First-principles data

* K4AgAu3C8 (Fmmm): HSE formation energy 0.23 eV per atom
* Co2NiPd2Pt5Cu6 (P1): GGA-PBEsol density of states within about 0.4 eV of the Fermi level 0.960 states/eV per atom, spin polarisation near the Fermi level -30.18 %, largest spin moment on one atom 1.777 μB, energy of mixing from Co2Ni3Pt5Cu6 and Co2Pd3Pt5Cu6 in the P1 structure 9.789 meV/atom
* TiRhCu4 (F-43m), neutral vacancy on the Rh sublattice, supercell size: 24 atoms, reference: pure elements: HSE (remark: doubtful: it includes the strain energy of another functional's geometry) formation energy 2.66 eV
* CrRh6Sn (P4/mmm), neutral Sn vacancy, 32-atom cell: GGA-PBEsol density of states within about 0.4 eV of the Fermi level 1.032 states/eV per atom, spin polarisation near the Fermi level 10.34 %, net spin moment of the cell 2.543 μB, largest spin moment on one atom 1.248 μB
* Bi2SeO6 (Ccce), (110) slab, slab thickness = 5.3 Å: HSE mean distance to the nearest neighbour 1.853 Å, distance between the film's outermost nuclei 4.928 Å, shortest distance between two atoms 1.608 Å
* Sr4Au3Bi (I4/mmm), substitutional Ag on the Au site (site 1 of 2), substituted fraction x = 1/15: r2SCAN+rVV10 density of states within about 0.4 eV of the Fermi level 0.459 states/eV per atom
* Ba2Cu2CoO2S2 (I4/mmm), neutral interstitial He atom, supercell size: 36 atoms, reference: pure elements: GGA-PBEsol formation energy 1.83 eV
* Ca2Sc2Sb2P (I4/mmm): r²SCAN lattice constant a 4.878 Å, lattice constant c 16.07 Å
* cubic InP (F-43m), substitutional Fe on the In site, substituted fraction x = 1/16: DSH calculated widest gap near the Fermi level 1.536 eV, calculated gap between filled and empty levels 1.536 eV, net spin moment of the cell 5 μB, largest spin moment on one atom 4.234 μB [measured: undoped InP (sphalerite, F-43m): band gap 1.3 eV]
* ZrSeTe (P63mc), free-standing 2D crystal, 3 monolayers: mBEEF (remark: doubtful: the gap is so narrow that the bands may be crossed or inverted) calculated band gap 0.09 eV
* AgZnGa (P3m1), (11-20) slab, slab thickness = 7.3 Å: PET-OMat-S (machine-learned potential) surface energy 0.61 J/m²
* YNi2Al2 (I4/mmm), (100) slab, slab thickness = 7.9 Å: DFT-LDA (remark: doubtful) density of states within about 0.2 eV of the Fermi level 0.688 states/eV per atom
* LaRh3Ga2 (P6/mmm), substitutional Ca on the La site, substituted fraction x = 1/6: GGA-PBEsol density of states within about 0.4 eV of the Fermi level 0.514 states/eV per atom
* half-Heusler TiPdGe, neutral vacancy on the Ti sublattice, supercell size: 48 atoms, reference: pure elements: GGA-PBEsol (remark: doubtful) formation energy 3.91 eV
* Bi2SbSe3 (P-3m1), Sn substituting for Bi (site 2 of 2), 1 in 12: rVV10 substitution energy -0.08 eV
* LaPdGa (P-6m2), substitutional In on the Ga site, substituted fraction x = 1/12: GGA-PBEsol substitution energy 0.36 eV
* Ba2AuSe (Pmmn), (010) surface, 13.1 Å film: r²SCAN density of states within about 0.2 eV of the Fermi level 0.679 states/eV per atom
* HfSn4S3Se7 (P3m1), neutral S-on-Se antisite (site 3 of 7), supercell size: 45 atoms, reference: pure elements: HSE06+D3(BJ) (remark: doubtful: it includes the strain energy of another functional's geometry) formation energy -0.20 eV
* TaNb2Mo3 (Cmmm): GGA-PBEsol lowest optical phonon at the zone centre (negative if imaginary) 64.70 cm⁻¹
* La3PtCu (C2/m), (010) slab, slab thickness = 8.1 Å: HSE density of states within about 0.2 eV of the Fermi level 0.717 states/eV per atom
* IrRh4, slab cut parallel to the (110) plane, roughly 8 Å in thickness, a {210} face of the cubic parent, outermost rhodium substituted with cobalt: mBEEF calculated band gap 0.00 eV
* LiTlZnSe2 (P3m1): DFT-LDA calculated widest gap near the Fermi level 0.553 eV, calculated gap between filled and empty levels 0.553 eV
* In2Ga4P5Sb (Cm), neutral vacancy on the In sublattice (next to 4 P), 36-atom host supercell: vdW-DF calculated widest gap near the Fermi level 0.574 eV, calculated gap between filled and empty levels 0.000 eV
* Ta8CaPd7 (Amm2), pair in the far arrangement: PET-OMat-S (machine-learned potential) interaction energy of the pair (negative for attraction) -0.253 eV